1. monoclinic HfO2 [P21/c], Zr on Hf's site next to interstitial Li, charge +1, atom: Li with 5 O at 1.81 to 2.17 Å and 3 Hf at 2.43 to 2.84 Å, part of the defect: DFT (r2SCAN) Bader charge of Li (ground state) 0.83 e
2. hafnium(IV) carbide [Fm-3m], vacancy-mediated migration of lithium, on the Hf sublattice, in a pair with one Hf vacancy: DFT (r2SCAN) Bader charge of Li (at the transition state) 0.85 e, magnetic moment of Li (at the transition state) 0 μB, relaxation volume (at the transition state) 4.0 Å³, shortest Li-C distance (at the transition state) 1.94 Å
3. Li_i in amorphous GeS2, charge q = 0, average of all cells: DFT (r2SCAN) (remark: a learned potential made the glass; charge or spin leaves the guest in some cells) Bader charge of Li (at the transition state of migration) 0.91 e, net spin moment (at the transition state of migration) 1 μB, distance from Li to its nearest atom (at the transition state of migration) 2.37 Å, strain energy of the glass (at the transition state of migration) 1.14 eV
4. Mo2N [I41/amd], interstitial Li: DFT (r2SCAN) Bader charge of Li 0.79 e, magnetic moment of Li 0 μB, relaxation volume 10.2 Å³, shortest Li-N distance 1.98 Å, shortest Li-Mo distance 2.12 Å
5. an extra Li atom in amorphous TiSi2O6, charge +1, mean over cells: DFT (r2SCAN) (remark: a learned potential made the glass) Bader charge of Li (at the transition state of migration) 0.92 e, net spin moment (at the transition state of migration) 0.0 μB, distance from Li to its nearest atom (at the transition state of migration) 1.94 Å, strain energy of the glass (at the transition state of migration) 0.67 eV
6. wurtzite gallium mononitride [P63mc], cadmium-for-gallium substitution complexed with an interstitial lithium atom (Cd_{Ga}–Li_{i}), charge 0, atom: Li with 3 N at 1.95 to 1.97 Å, 5 Ga at 2.35 to 2.39 Å and 1 Cd at 2.40 Å, part of the defect: DFT (r2SCAN) Bader charge of Li (ground state) 0.81 e